{"compound": "α-cristobalite SiO2(101) with 4.9 single silanols per nm²", "system": "band of the Hf-O stretch of OH bonded to Hf (one mode per cell) at the reacting site before the step Hf-O-H* + Ti(OMe)4 → Hf-O-Ti(OMe)3* + MeOH (earlier: HfCl4 binds at O-H and loses Cl as HCl, then H2O replaces the grafted group's Cl with OH, releasing HCl (three times)), 1.6 nm² cell", "method": "PBEsol", "remark": "not checked against measurements; less sure, as it couples to atoms that were held; rough, from few k-points", "total in-plane IR intensity per cell (both components added) [km/mol]": 180}